r2SCAN on HSE06 geometries run on silicon-I, B–Mn complex (B_Si–Mnᵢ), charge +1, spin 5/2, about C3v symmetry, nucleus: Si with 4 Si at 2.36 to 2.42 Å and 1 Mn at 2.82 Å, 2.82 Å from the atom with the most spin, mean of 3 alike (remark: the isotropic part lacks core polarization) finished: A_iso(²⁹Si) = -5.52 MHz, anisotropic HF interaction constant b for ²⁹Si (defined by A∥ = a + 2b) = -1.04 MHz